First-principles data

At the r2SCAN level, tetragonal zinc silicon nitride (space group I-42d) shows a volume per atom of 10 A^3/atom.